{"formula": "Li4AgCl5", "sg": "R3m", "case": "+2% uniaxial strain along [1-100], other dimensions held", "xc": "DFT (LDA)", "calculated band gap [eV]": 2.49}
{"formula": "LiSr2CuO4", "sg": "P4/mmm", "xc": "HSEsol", "calculated band gap [eV]": 1.93}
{"formula": "HSeTl", "sg": "P-1", "xc": "rVV10", "calculated band gap [eV]": 0.40}
{"formula": "Cs3H2I", "sg": "P-3m1", "xc": "hybrid DFT (HSE06)", "calculated band gap [eV]": 3.68}